- TiNbAu in #129, [100] axis strained uniaxially by +2.4%: DFT-LDA calculated E_g 0.00 eV
- Lu2Pt2Al in Immm, on the lattice of Lu2Ni2Al: HSE06 hybrid DFT calculated E_g 0.00 eV
- SrLa in #129, with the lattice vectors of CaLa: WC density of states within about 0.2 eV of the Fermi energy 1.170 states/eV per atom
- ZrTe in #129: DFT (PBEsol) elastic tensor component C44 31.60 GPa, ν_H 0.222, speed of sound (longitudinal, polycrystalline) 3.959 km s⁻¹, transverse elastic wave velocity in the polycrystal 2.367 km s⁻¹, Debye temperature from elastic wave velocities 270.9 K
- Ni2Si3 in #194: PET-OMat-S (machine-learned potential) formation energy from the elements -0.38 eV/atom
- Pb3Sn2SeTe4 in #107: PET-OMat-S (machine-learned potential) mean atomic volume 33.6 A^3/atom
- Zr3PdAu5Al3 in #44: r2SCAN+rVV10 mean atomic volume 17.6 A^3/atom
- CdSiP2 in I-42d: SCAN+rVV10 calculated E_g 1.57 eV; vs experiment: band gap = 2.2 eV (chalcopyrite, 298 K)
- NaRhS2 in #164: DD-r2SCANH calculated lowest direct bandgap 1.955 eV
- TaRuAs in #216: DFT-LDA m_h* (harmonic average over directions) 0.625 mₑ
- Ba2OBrI in #12: r2SCAN meta-GGA m_e* 0.90 mₑ
- CaSb2SnO6 in #146, [1-100]–[0001] shear strain: +2.25%: r2SCANh calculated E_g 4.24 eV
- Cd7Sn3 in #12: BEEF-vdW formation energy from the elements 0.04 eV/atom
- ordered Mg0.5Zn0.5TlF3 in #225: HSE06 hybrid DFT calculated E_g 5.15 eV
- TiPd2In in Fm-3m: r2SCAN meta-GGA density of states within about 0.2 eV of the Fermi energy 0.803 states/eV per atom, mean Fermi speed 3.200 10⁵ m/s, direction-averaged Drude plasma frequency 3.850 eV, orientationally averaged ρλ figure of merit 11.80 10⁻¹⁶ Ω m²
- Hf2NbCN2 in #139: DFT (PBEsol) bulk modulus B 286 GPa
- PbZnSe2 in #8: optB86b-vdW (remark: doubtful: it includes the strain energy of another functional's geometry) formation energy from the elements -0.46 eV/atom
- CaLaIn4 in #44: DFT (PBEsol) softest optical mode frequency at q = 0 (negative if unstable) 35.79 cm-1
- TiCr2 in Fd-3m, +3% biaxial strain in the (001) plane: HSE06 hybrid DFT density of states within about 0.2 eV of the Fermi energy 0.358 states/eV per atom, energy relative to the unstrained structure 17.63 meV/atom, average in-plane stress (tensile positive) 6.888 GPa
- GaB2N2P in #119, -1.5% (110) biaxial strain: PBEsol on HSE06 bands + SOC μ_n (directional avg., T = 300 K) 289.1 cm² V⁻¹ s⁻¹, average in-plane electron mobility at 300 K (strain plane) 228.4 cm² V⁻¹ s⁻¹, out-of-plane electron mobility at 300 K under in-plane strain 410.7 cm² V⁻¹ s⁻¹, orientation-averaged mobility of holes at 300 K 288.1 cm² V⁻¹ s⁻¹, mean μ_p within the strained plane at T = 300 K 246.8 cm² V⁻¹ s⁻¹, 300 K hole mobility in the direction normal to the strained plane 370.7 cm² V⁻¹ s⁻¹
- InGaNAs in #6: WC (remark: doubtful: it includes the strain energy of another functional's geometry) formation energy from the elements 0.05 eV/atom
- Pb2LaTaO6 in #148: SevenNet-0 (machine-learned potential) elastic tensor component C44 37.51 GPa, ν_H 0.353, speed of sound (longitudinal, polycrystalline) 3.874 km s⁻¹, transverse elastic wave velocity in the polycrystal 1.847 km s⁻¹, Debye temperature from elastic wave velocities 245.0 K
- HfTe4 in P4/mcc: PET-OMAD-S (machine-learned potential) VRH shear modulus G 23.97 GPa, Hill-averaged Young's modulus 58.03 GPa, elastic tensor component C11 82.97 GPa, elastic tensor component C12 13.39 GPa, elastic tensor component C13 6.57 GPa, elastic tensor component C33 81.84 GPa
- Ca3SnTe4 in #221: HSE06 hybrid DFT (remark: doubtful: it includes the strain energy of another functional's geometry) SnTe–CaTe mixing energy (Fm-3m endmembers as reference) -23.83 meV/atom